Computed values

PET-OMAD-S (machine-learned potential) predicts that Sn4GeSeTe4 (No. 160) (+2.4% biaxial strain parallel to (0001), zero out-of-plane strain) has an energy relative to the unstrained cell of 9.135 meV/atom and a mean in-plane stress, positive in tension of 1.987 GPa.